Computed values

crystal	symmetry	case	theory	mean radial shift ⟨Δr⟩ of the defect's first neighbours (negative if inward) [Å]	greatest distance moved by any host atom [Å]
SnSi5Ge6	Pmm2	neutral Sn-on-Ge antisite defect (Sn_Ge) (site 4 of 4), supercell of 24 atoms	GGA-PBEsol	0.122	0.132
SnGeSi6	P-42m	neutral Si-on-Ge antisite, 32-atom cell	GGA-PBE	-0.045	0.045